DFT results

* LaSn2BiO6 (R-3): optB88-vdW directionally averaged hole effective mass (harmonic mean) 1.452 m_0
* Sn₅Ge₃O₈ (P4mm): LDA (remark: doubtful: the gap is so narrow that the bands may be inverted) directionally averaged hole effective mass (harmonic mean) 3.295 m_0